DFT results

With DFT-LDA, we obtain for a neutral vacancy on the copper sublattice (site 1 of 2) in Mg3CdCu8 (P-4m2) (vs. pure elements, 24 atoms/cell) (remark: doubtful: it includes the strain energy of another functional's geometry) a formation energy of 1.2 eV.
With DFT (PBE), we obtain for a neutral vacancy on the indium sublattice (next to 3 P and 1 Sb) in In2PSb (P3m1) (vs. pure elements, 36 atoms/cell) a formation energy of 2.5 eV.
With LAK, we obtain for a neutral germanium-on-silicon antisite (next to 1 Ge, 2 Si and 1 Sn) in Sn3Si8Ge (P31m) (vs. pure elements, 36 atoms/cell) (remark: doubtful: it includes the strain energy of another functional's geometry) a formation energy of -0.1 eV.
Calculations on a neutral C vacancy in Ge5C (P3m1) (24-atom cell, Ge-rich) with SCAN (remark: doubtful: it includes the strain energy of another functional's geometry) yield a formation energy of 0.9 eV.
With DFT (PBE), we obtain for neutral interstitial oxygen in Hf3SnO8 (P-43m) (vs. pure elements, 24 atoms/cell) (remark: doubtful) a formation energy of 1.8 eV.
With r2SCAN+D3(BJ), we obtain for a neutral vacancy on the selenium sublattice (site 3 of 3) in HfZrSe3Te (P3m1) (vs. pure elements, 24 atoms/cell) a formation energy of 4.1 eV.
Calculations on a neutral vacancy on the tantalum sublattice in Ta2NbC3 (Immm) (vs. pure elements, 30 atoms/cell) with MACE-MPA-0 (machine-learned potential) yield a formation energy of 4.1 eV.
With DFT (PBEsol), we obtain for a neutral antimony-on-aluminum antisite (site 2 of 2) in InAl3Sb4 (Amm2) (vs. pure elements, 32 atoms/cell) a formation energy of 1.5 eV.
With PET-OMat-S (machine-learned potential), we obtain for neutral interstitial sulfur in Sn2S3Se (Ima2) (vs. pure elements, 24 atoms/cell) a formation energy of 1.2 eV.
Calculations on a neutral titanium-on-molybdenum antisite (next to 6 Si) in ZrTi3Mo4Si8 (C2) (vs. pure elements, 32 atoms/cell) with r2SCAN meta-GGA yield a formation energy of -0.5 eV.
With DFT (PBE), we obtain for a neutral Te vacancy in Cd3S2Te (P3m1) (under -3% of biaxial strain in the (0001) plane (on the ordered crystal's own axes), 24-atom cell, from the pure elements) (remark: doubtful: it includes the strain energy of another functional's geometry) a formation energy of 0.1 eV.
With PBE+D3, we obtain for a neutral copper-on-antimony antisite (5-fold site) in SrCu2Sb2 (P4/nmm) (vs. pure elements, 30 atoms/cell) (remark: doubtful: it includes the strain energy of another functional's geometry) a formation energy of 1.7 eV.